Simulation summary

According to r²SCAN, BaSrBi₂B₂S₈ (#8) has a theoretical energy gap of 2.20 eV. According to PBEsol, intermetallic V₅Fe (#65) has an average DOS within approximately ±0.2 eV of the Fermi level of 0.952 states/eV per atom, a shear modulus (VRH average) of 67.83 GPa, a VRH Young's modulus of 184.5 GPa, a Poisson's ratio from the Hill-averaged bulk and shear moduli of 0.360, a longitudinal sound speed in the polycrystalline material of 6.646 km s⁻¹ and a transverse sound velocity v_t of the polycrystalline aggregate of 3.110 km s⁻¹. According to HSE06, intermetallic WPt₅ (#189) (at p = 3 GPa) has a V/N of 15.0 Å³ per atom. At the HSE06 level, intermetallic ZrPd₂Ga (#225) shows a formation energy from the elements of -0.89 eV per atom. According to PBEsol, SrPdP (P-6m2) has a lowest q = 0 optical phonon frequency ν_opt (minus sign if imaginary) of 115.6 cm-1, a basal-plane ρ_e-ph at room temperature of 15.24 uOhm cm, a ρ_c (phonon-limited, 300 K) of 188.3 uOhm cm, an e-ph coupling constant of 0.452 and an electronic MFP λ_e (T = 300 K) of 6.803 nm. According to SevenNet-l3i5+D3(BJ) (machine-learned potential), InBrCl₂ (#1) has a V/N of 28.5 Å³ per atom. At the PET-OMat-S (machine-learned potential) level, HfGaAs (hafnium gallium arsenide) (#129) shows a shear modulus (VRH average) of 31.74 GPa, a VRH Young's modulus of 85.56 GPa, an elastic constant C11 of 138.4 GPa, an elastic constant C12 of 102.0 GPa, an elastic constant C13 of 59.95 GPa and an elastic constant C33 of 131.9 GPa. At the PBEsol level, Ba₂Zn₄AlGaIn₂ (#38) (remark: without LO-TO splitting) shows an ω_max(Γ) of 225 cm-1. At the mBEEF level, Mn2Fe3 (Fmmm) (at 12 GPa) shows a magnetic moment of 1.71 μB per atom. At the PBEsol level, CsRb₅Au₂Br₄ (cesium rubidium gold bromide) (#12) shows a transverse sound velocity v_t of the polycrystalline aggregate of 1.190 km s⁻¹ and a Debye temperature Θ_D from the average sound velocity of 114.4 K. At the r²SCAN level, ScAu5 (F-43m) shows a bulk modulus B of 139 GPa. At the PBEsol level, KHSe (#160) shows a formation energy from the elements of -0.69 eV per atom. As measured, KHSe (R-3m) has a formation enthalpy of -35.9 kcal/mol (298 K). At the WC level, intermetallic TaNi₆In (#187) shows an average DOS within approximately ±0.2 eV of the Fermi level of 0.441 states/eV per atom. At the rev-vdW-DF2 level, Hf2WAl3 (R-3m) shows a formation energy from the elements of -0.38 eV per atom. According to r2SCAN+D3(BJ), BaSrH₃Br (#12) has a V/N of 19.6 Å³ per atom. According to PBEsol, Bi6O8S (R-3) has a V/N of 17.5 Å³ per atom.